First-principles data

Calculations on monoclinic MnPtSbO₆ (Pc) with r2SCAN+U and HSE06 yield an elastic stiffness constant C46 of -16.2 GPa. Calculations on Ag2CdSnSeS3 (Cm) with r2SCAN+rVV10 and r2SCAN yield an elastic stiffness constant C46 of 0.1 GPa. Calculations on monoclinic AsOF (P2₁) with r2SCAN+rVV10 and r2SCAN yield an elastic stiffness constant C11 of 28.1 GPa, an elastic stiffness constant C12 of -3.7 GPa, an elastic stiffness constant C13 of 5.6 GPa, an elastic stiffness constant C22 of 42.1 GPa, an elastic stiffness constant C23 of 20.4 GPa and an elastic stiffness constant C33 of 26.1 GPa. Calculations on WO2(TeO3) (Cc) with r²SCAN yield an elastic stiffness constant C46 of -11.2 GPa. With r2SCAN+U and HSE06, we obtain for orthorhombic Cs₂CoSiO₄ (Cmc2₁) an elastic stiffness constant C11 of 104 GPa, an elastic stiffness constant C12 of 27.0 GPa, an elastic stiffness constant C13 of 21.6 GPa, an elastic stiffness constant C22 of 45.2 GPa, an elastic stiffness constant C23 of 27.4 GPa and an elastic stiffness constant C33 of 68.7 GPa. Calculations on CsTi3O(PO4)(P2O7)2 (Cm) with r²SCAN yield an elastic stiffness constant C44 of 34.8 GPa, an elastic stiffness constant C55 of 34.9 GPa, an elastic stiffness constant C66 of 41.9 GPa, an elastic stiffness constant C15 of 17.8 GPa, an elastic stiffness constant C25 of 9.8 GPa and an elastic stiffness constant C35 of -10.3 GPa. With r²SCAN, we obtain for monoclinic C2AS (P2₁) an elastic stiffness constant C11 of 175 GPa, an elastic stiffness constant C12 of 57.5 GPa, an elastic stiffness constant C13 of 57.1 GPa, an elastic stiffness constant C22 of 208 GPa, an elastic stiffness constant C23 of 85.0 GPa and an elastic stiffness constant C33 of 205 GPa. With r²SCAN, we obtain for MgCdSi2P4 (I-4) an elastic stiffness constant C11 of 127 GPa, an elastic stiffness constant C12 of 57.1 GPa, an elastic stiffness constant C13 of 66.5 GPa, an elastic stiffness constant C33 of 100 GPa, an elastic stiffness constant C44 of 56.3 GPa and an elastic stiffness constant C66 of 49.2 GPa. Calculations on monoclinic GaSnIrS₂ (Cm) with r²SCAN yield an elastic stiffness constant C46 of -14.7 GPa. With r2SCAN+rVV10 and r2SCAN, we obtain for K6InTe4Cl (P63mc) an elastic stiffness constant C11 of 36.9 GPa, an elastic stiffness constant C12 of 12.7 GPa, an elastic stiffness constant C13 of 10.3 GPa, an elastic stiffness constant C33 of 17.9 GPa and an elastic stiffness constant C44 of 10.2 GPa. With r²SCAN, we obtain for SrLa2HfO6 (R3) an elastic stiffness constant C11 of 227 GPa, an elastic stiffness constant C12 of 121 GPa, an elastic stiffness constant C13 of 68.3 GPa, an elastic stiffness constant C33 of 119 GPa, an elastic stiffness constant C44 of 48.6 GPa and an elastic stiffness constant C14 of 2.0 GPa. With r2SCAN+rVV10 and r2SCAN, we obtain for tetragonal HgBeTe₂ (P-4m2) an elastic stiffness constant C11 of 84.4 GPa, an elastic stiffness constant C12 of 25.7 GPa, an elastic stiffness constant C13 of 42.1 GPa, an elastic stiffness constant C33 of 76.8 GPa, an elastic stiffness constant C44 of 28.0 GPa and an elastic stiffness constant C66 of 14.6 GPa.